Simulation summary

formula, case, theory, remark, theoretical band gap of the undoped host [eV]
rutile GeO2 (P42/mnm) containing 1.5×10²¹ cm⁻³ substitutional Ta on Ge sites (4.17% site fraction), "neutral dopants in a periodic supercell, undoped r2SCAN lattice parameters, without SOC", TASK on r2SCAN geometries, not checked against measurements, 3.386
Zn2SnO4 (P4122) with Sb on 12.5% of the Sn sites (1.5×10²¹ cm⁻³), "periodic array of neutral dopants, at the undoped r2SCAN lattice, no spin-orbit coupling", r²SCAN, not checked against measurements, 2.006
orthorhombic Pmc2₁ MgZnO2 with Si at 1.3×10²¹ cm⁻³ on 6.25% of Mg sites, "periodically doped ordered alloy, neutral impurities, r2SCAN cell parameters from before doping, excluding SOC", TASK on r2SCAN geometries, not checked against measurements, 3.779
2H-phase MoSe2 (P63/mmc) with 6.25% substitution of Sb for Se (dopant density 2.0×10²¹ cm⁻³), "layered bulk, periodic dopants (q = 0), undoped r2SCAN+rVV10 cell, w/o SOC", LAK on r2SCAN+rVV10 geometries, not checked against measurements, 1.062
GaN (P63mc) at a doping level of 1.2×10²¹ cm⁻³ (2.78% substitution of Ga by Ca), "neutral dopants in a periodic supercell, undoped r2SCAN lattice parameters, without SOC", HSE06 on r2SCAN geometries, not checked against measurements, 3.199
"W-doped InGaZnO4 (R3m, 4% of Zn sites, 4.9×10²⁰ cm⁻³)", "Ga/Zn layer-ordered crystal, charge-neutral dopants repeated periodically, cell at the pristine-host r2SCAN lattice, dopant site 3m, spin-orbit omitted", r²SCAN, not checked against measurements, 1.749
"SnO2 (tetragonal, P42/mnm) with 4.17% V occupancy of the Sn site (1.1×10²¹ cm⁻³)", "neutral dopants in a periodic supercell, undoped r2SCAN lattice parameters, without SOC", TASK on r2SCAN geometries, not checked against measurements, 2.653
diamond (Fd-3m structure) in which gallium substitutes for 3.12% of the carbon atoms (5.5×10²¹ impurities per cubic centimeter), "neutral dopants in a periodic supercell, undoped r2SCAN lattice parameters, without SOC", r²SCAN, not checked against measurements, 4.331
orthorhombic Pmc2₁ MgZnO2 with Ga at 2.6×10²¹ cm⁻³ on 12.5% of Mg sites, "periodically doped ordered alloy, neutral impurities, r2SCAN cell parameters from before doping, excluding SOC", TASK on r2SCAN geometries, not checked against measurements, 3.776
InGaZnO4 (R3m) with P on 11.1% of the In sites (1.4×10²¹ cm⁻³), "crystal with Ga and Zn in separate layers, periodic array of neutral dopants, at the undoped r2SCAN lattice, site symmetry m, no spin-orbit coupling", HSE06 on r2SCAN geometries, not checked against measurements, 2.995
2H-phase MoTe2 (P63/mmc) with 6.25% substitution of Sb for Te (dopant density 1.6×10²¹ cm⁻³), "layered bulk, periodic dopants (q = 0), undoped r2SCAN+rVV10 cell, w/o SOC", HSE06 on r2SCAN+rVV10 geometries, not checked against measurements, 1.181
rutile GeO2 (P42/mnm) containing 1.5×10²¹ cm⁻³ substitutional H on O sites (2.08% site fraction), "neutral dopants in a periodic supercell, undoped r2SCAN lattice parameters, without SOC", r²SCAN, not checked against measurements, 2.453
chlorine-doped 2H-MoSe2 (P63/mmc) at a doping level of 3.2×10²⁰ atoms/cm³ (1% Se-site substitution), "bulk, supercell with neutral dopants, fixed undoped r2SCAN+rVV10 lattice, Wyckoff site symmetry 3m, spin-orbit coupling omitted", r2SCAN on r2SCAN+rVV10 geometries, not checked against measurements, 0.998
GaN (P63mc) at a doping level of 2.7×10²¹ cm⁻³ (6.25% substitution of N by F), "neutral dopants repeated periodically, r2SCAN lattice constants of the undoped host, site symmetry m (Cs), SOC neglected", HSE06 on r2SCAN geometries, not checked against measurements, 3.199
2H-phase MoS2 (P63/mmc) with 12.5% substitution of Zr for Mo (dopant density 2.3×10²¹ cm⁻³), "layered bulk, periodic dopants (q = 0), undoped r2SCAN+rVV10 cell, w/o SOC", r2SCAN on r2SCAN+rVV10 geometries, not checked against measurements, 1.030
SiGe (F-43m) with O on 3.12% of the Ge sites (7.3×10²⁰ cm⁻³), "ordered alloy, periodic array of neutral dopants, at the undoped r2SCAN lattice, site symmetry mm2, no spin-orbit coupling", HSE06 on r2SCAN geometries, not checked against measurements, 1.091
F-43m SiGe containing 7.3×10²⁰ cm⁻³ of Se_Si defects (3.12% of Si sites), "alloy with chemical order, periodic uncharged dopants, r2SCAN-optimized lattice of the undoped material, site-symmetry group -43m, spin-orbit effects ignored", HSE06 on r2SCAN geometries, not checked against measurements, 1.091
GaAlAs2 (P-4m2) with Be on 3.12% of the Ga sites (3.4×10²⁰ cm⁻³), "ordered alloy, periodic array of neutral dopants, at the undoped r2SCAN lattice, no spin-orbit coupling", TASK on r2SCAN geometries, not checked against measurements, 1.992
Zn2SnO4 (P4122) with 12.5% of the Zn sites occupied by Mo (3.1×10²¹ cm⁻³), "ordered array of neutral impurities, 6 nearest-neighbor O, pure host's r2SCAN lattice, spin-orbit coupling neglected", TASK on r2SCAN geometries, not checked against measurements, 2.893
cubic BN (F-43m) doped with C on 3.12% of the N sites (2.7×10²¹ cm⁻³), "without spin-orbit coupling, r2SCAN cell size and shape kept as before doping, periodically spaced neutral dopants, local point group -43m", HSE06 on r2SCAN geometries, not checked against measurements, 5.785
Si3Ge (space group P-4m2) in which As replaces 0.521% of the Si atoms (1.9×10²⁰ cm⁻³), "ordered alloy host, neutral periodic dopants, site surrounded by 2 Si and 2 Ge, undoped r2SCAN lattice kept, Wyckoff site symmetry mm2, no SOC", TASK on r2SCAN geometries, not checked against measurements, 0.757
cubic SrTiO3 (Pm-3m) doped with Sn on 12.5% of the Ti sites (2.1×10²¹ cm⁻³), "neutral dopants in a periodic supercell, undoped r2SCAN lattice parameters, without SOC", TASK on r2SCAN geometries, not checked against measurements, 2.708